Within ωB97M-V//r2SCAN+rVV10 with a CCSD(T) cluster correction, the reaction O-SiMe2(NMe2)* + H2O + H2O → O-SiMe2(OH)* + HNMe2 + H2O (co-reactant's ligand exchange; following O-H* + SiMe2(NMe2)2 → O-SiMe2(NMe2)* + HNMe2; the grafted Si is bonded to one O of the surface) on α-cristobalite SiO$_2$(101) with 4.9 single Si-OH groups per nm² (1.63 nm² surface cell) (remark: r2SCAN+rVV10 missed its lab check on barriers) is found to have an activation energy with respect to the adsorbed reactant of 0.76 eV, a transition-state energy relative to the separated reactants of 0.05 eV, an E$_b$,rev referenced to the adsorbed products of 1.21 eV and an overall reaction barrier, maximum energy rise from any state to a subsequent state, including product desorption of 0.90 eV.
The reaction SiCl4(g) → SiCl3* + Cl* (dissociative adsorption) at the two atoms of one dimer (bare Si and bare Si) on otherwise chlorine-covered, 2×1-reconstructed (001) surface of silicon (2.36 nm² supercell) was studied in RPBE//r2SCAN+rVV10 (remark: r2SCAN+rVV10 missed its lab check on barriers), where its ΔE‡ relative to the adsorbed reactants equals 0.70 eV, its transition-state energy relative to the separated reactants equals 1.11 eV, its activation energy of the backward reaction equals 1.72 eV and its overall energy barrier (largest rise from any state to a subsequent one) equals 1.11 eV.